formula, symmetry, functional, remark, mixing energy relative to WRh2 and VRh2 in the I4/mmm structure [meV per atom]
Rh8W3V, C2/m, HISS+SOC, doubtful: it includes the strain energy of another functional's geometry, -10.92